formula & space group & theory & result \\
\hline
tetragonal manganese metasilicate garnet & - & r2SCAN+U & net magnetization 0.00 Bohr magnetons per atom \\
Ba$_{3}$GaS$_{4}$Cl & Pnma & r2SCAN+rVV10 & formation energy relative to the convex hull 0.0 meV/atom; E$_{coh}$ 4.79 eV atom⁻¹; density 4.34 g/cm^3 \\